Within DFT (r2SCAN), Al2 Cu2 S1 Te3 (C2, No. 5) is found to have a theoretical density of 4.98 g/cc, a decomposition energy (negative if stable) of 34 meV/atom and an atomisation energy per atom of 3.62 eV/atom.
the Pt-Cu-Al compound Pt₃Cu₃Al₂ (Pmmm, No. 47) was studied in DFT (r2SCAN), where its computed energy gap equals 0.00 eV.
the lead cadmium beryllium oxide PbCd₁₆Be₇O₂₄ (Pm, No. 6) was studied in r2SCANh, where its computed band-gap energy (incl. SOC) equals 1.06 eV, its theoretical density equals 6.72 g/cc and its decomposition energy (negative if stable) equals 131 meV/atom.
6H-Ba₄Ta₂O₉(0001) (P6₃/m, No. 176) was studied in DFT (r2SCAN), where its E_vac − E_VBM equals 3.50 eV.
Br1 Ca4 H1 N2(011̄5) (R3̄m, No. 166) was studied in DFT (r2SCAN), where its E_surf equals 0.69 J m-2.
Within hybrid DFT (HSE06), the neodymium vanadium oxide NdVO₃ (Pnma, No. 62) (remark: 4f levels left out) is found to have a computed minimum vertical gap between the valence and conduction bands of 2.79 eV.
Within RPBE, the (0001) surface of TaFe (R-3m) is found to have a DFT-RPBE CO adsorption energy of -1.996 eV.
A (1 1 2)-oriented surface of Zr-Mn compound Zr₆Mn₇ (C2/m, No. 12) was studied in DFT (r2SCAN), where its workfunction equals 3.65 eV.